First-principles data

Within HISS, an N vacancy with added O near the interface of Al2O3 on GaN(0001) (0.9 Å into the GaN from interface 2, the N face, (000-1), of GaN against Al2O3) (remark: one site in one model; not checked against measurements) is found to have an E_pass (vs. O2 molecules, E_F at GaN midgap, exothermic if negative) of -5.32 eV and a passivation reaction energy (negative if exothermic) from H2O, releasing H2 (Fermi level at mid-gap of GaN) of -2.57 eV.